Simulation summary

With r2SCAN molecular dynamics, we obtain for the recoil ejection of Cl from the surface of HCl/Si(100) at a coverage of 1.7 HCl per nm² (starting from the clean p(2×2) buckled-dimer surface) (outward normal impulse on an outermost chlorine atom bound to 1 surface silicon atom, recoil energy 5.04 eV, one trajectory in a 1.18 nm² simulation cell at 0 K) a spin moment inside the atomic spheres of the chlorine at 10.16 fs of 0.00 μB, a spin moment inside the atomic spheres of the chlorine at 22.47 fs of 0.00 μB, a spin moment inside the atomic spheres of the chlorine at 35.67 fs of 0.00 μB, a spin moment inside the atomic spheres of the chlorine at 55.47 fs of 0.32 μB and a spin moment inside the atomic spheres of the chlorine at 77.47 fs of 0.41 μB.